Calculated properties

[r2SCAN meta-GGA] cubic silver tetrathiophosphate [#215], ε_biax = +1% in the (111) plane (remark: without LO-TO splitting): highest zone-center phonon = 476 cm-1
[r2SCAN meta-GGA] MgZnSSe [R3m], at 0.5 GPa: change in volume = -0.794 %
[GGA-PBEsol] Li3LaSb2 [P-3m1] (remark: without LO-TO splitting): highest zone-center phonon = 379 cm-1
[HSE06 hybrid DFT] tetragonal LiLa2AuO2Te2 [#115]: theoretical band gap = 2.03 eV
[PBEsol+D3(BJ)-ATM] tetragonal magnesium gallium sulfide [#111]: elastic constant C33 = 63.24 GPa, elastic constant C44 = 26.53 GPa, Poisson's ratio (Hill average) = 0.301, longitudinal speed of sound in a polycrystal = 4.961 km/s, transverse speed of sound in a polycrystal = 2.647 km/s, elastic Debye temperature = 319.6 K
[PET-OMAD-S+D3(BJ) (machine-learned potential)] tetragonal Sr2GeSiN4 [#82]: shear modulus (Hill average) = 62.65 GPa, Young's modulus (Hill average) = 161.7 GPa, elastic constant C11 = 293.7 GPa, elastic constant C12 = 77.69 GPa, elastic constant C13 = 93.74 GPa, elastic constant C33 = 128.5 GPa
[r2SCAN meta-GGA] monoclinic Nb2S5 [#12] (remark: doubtful: it relaxed to a cell whose proportions differ from the given one's by over 8%): transverse speed of sound in a polycrystal = 1.846 km/s, elastic Debye temperature = 199.8 K
[r²SCAN50] B5N2P2As [I-4m2]: theoretical smallest direct gap = 3.479 eV
[vdW-DF-cx] tetragonal Sc2PtAg [#123] (remark: doubtful): density of states within about 0.2 eV of the Fermi level = 0.730 states/eV per atom
[GGA-PBEsol] monoclinic palladium(II) selenate [#15], ε_[100] = +1.2%, uniaxial: volume = 15.8 Å³/atom
[r²SCAN+rVV10] MoRuNiAl [F-43m]: volume = 13.5 Å³/atom
[HSE06 hybrid DFT] tetragonal HfMo2VC4 [#139] (remark: doubtful: it includes the strain energy of another functional's geometry): formation energy = -0.25 eV/atom
[CAM-B3LYP] hexagonal BaCuSb [#187]: theoretical smallest direct gap = 3.849 eV
[Stillinger-Weber (force field)] Cd3Zn2STe4 [Cm], -1.2% biaxial strain in the (010) plane: energy relative to the unstrained cell = 2.471 meV/atom, mean in-plane stress, positive in tension = -1.129 GPa
[vdW-DF2] hexagonal CaPtAs [#187]: formation energy = -1.03 eV/atom
[GGA-PBEsol] rhombohedral CdHg3ZnS5 [#160]: shear modulus (Hill average) = 17.85 GPa, Young's modulus (Hill average) = 48.91 GPa, elastic constant C11 = 88.66 GPa, elastic constant C12 = 48.37 GPa, elastic constant C13 = 46.42 GPa, elastic constant C33 = 105.6 GPa
[r2SCAN meta-GGA] cubic PtAg3 [#221], ε_[001] = -1%, uniaxial: density = 12.98 g/cm³, mean distance to the nearest neighbour = 2.856 Å, shortest distance from Pt to its first shell of neighbours = 2.856 Å, longest distance from Pt to its first shell of neighbours = 2.877 Å, mean transverse strain = 0.421 %
[DFT-LDA] ZnTl2SnSb4 [I-42m]: density of states within about 0.2 eV of the Fermi level = 0.086 states/eV per atom
[PET-OMAD-S+D3(BJ) (machine-learned potential)] monoclinic W3MoSO7 [#6]: shear modulus (Hill average) = 56.40 GPa, Young's modulus (Hill average) = 143.1 GPa, highest zone-centre vibration of the computed cell = 694.1 cm⁻¹, energy of mixing from W3MoS8 and W3MoO8 in the Pmm2 structure = 30.52 meV/atom, Poisson's ratio (Hill average) = 0.268
[GGA-PBEsol] tetragonal Ba2HgTe2F2 [#115] (remark: doubtful): static dielectric constant = 15.4
[HISS+SOC] orthorhombic RbAu2PSe4 [#23]: transverse speed of sound in a polycrystal = 1.028 km/s, elastic Debye temperature = 110.3 K
[GGA-PBEsol] tetragonal MgNi2Ga [#123]: elastic constant C13 = 125.1 GPa, elastic constant C33 = 150.4 GPa, elastic constant C44 = 94.70 GPa, Poisson's ratio (Hill average) = 0.325, longitudinal speed of sound in a polycrystal = 5.427 km/s, transverse speed of sound in a polycrystal = 2.762 km/s
[B3LYP] orthorhombic Li2PbSe3 [#44] (remark: without LO-TO splitting): highest zone-center phonon = 325 cm-1
[r2SCAN meta-GGA] orthorhombic MgHg3Se2Te2 [#35]: theoretical band gap = 0.26 eV